Simulation summary

We ran DFT (r2SCAN) on an O atom (bonded to 3 In; 3.17 Å from the defect) at an O vacancy (charge 0; the missing O was bonded to 2 In and 1 Ga; nearest metals Ga at 1.7 Å, In at 1.9 Å, In at 2.7 Å, In at 3.5 Å and In at 3.6 Å) in amorphous InGaZnO4 (remark: not checked against measurements; a learned potential made the glass; with the core hole its sign may differ) and found that its initial-state contribution to the O 1s binding energy shift from the average over O atoms in the defect-free film is -0.42 eV and its initial-state ΔBE(O 1s) vs. the same atom without the defect is -0.04 eV.

We ran DFT (r2SCAN) on an O atom (bonded to 3 In; 2.97 Å from the defect) at an O vacancy holding one H (charge +1; as H on metal; the missing O was bonded to 1 In, 2 Ga and 1 Zn; nearest metals Ga at 1.8 Å, Ga at 2.1 Å, In at 2.2 Å, Zn at 2.4 Å and Zn at 3.6 Å) in amorphous multicomponent oxide with In, Ga and Zn cations in a mole ratio of 1:2:1 (remark: not checked against measurements; a learned potential made the glass; without the cell's charged background, about 0.2 eV higher per unit of positive charge; with the core hole its sign may differ) and found that its initial-state contribution to the O 1s binding energy shift from the average over O atoms in the defect-free film is -0.25 eV and its initial-state ΔBE(O 1s) vs. the same atom without the defect is -0.11 eV.